First-principles data

crystal, case, theory, quadrupole coupling eQVzz/h of ²⁷Al [MHz], net spin on the atom (in its Voronoi cell) [electrons]
sapphire (Al₂O₃), "pair made of interstitial H and a Zn dopant on an Al site, charge +1, spin 1/2, about C1 symmetry, nucleus: Al with 6 O at 1.83 to 2.11 Å, 1.98 Å from the atom with the most spin", r²SCAN on HSE06 geometries, 5.74, -0.005
wurtzite AlN, "Pd dopant on an Al site, charge +2, spin 1/2, about Cs symmetry, nucleus: Al with 4 N at 1.86 to 1.90 Å, 3.21 Å from the atom with the most spin, mean of 2 alike", DD-PBE0 on HSE06 geometries, 5.51, 0.008